{"formula": "cuprite (Cu2O)", "case": "N–N complex (N_{O}–N_{O}), q = -1, D2d", "xc": "r2SCAN meta-GGA", "mean N–Cu bond length over 4 bonds for the other of the two N atoms in the defect [Å]": 1.804, "average distance between one of the two defect N atoms and 4 neighboring Cu atoms [Å]": 1.803, "total spin moment m_spin [Bohr magnetons]": 1}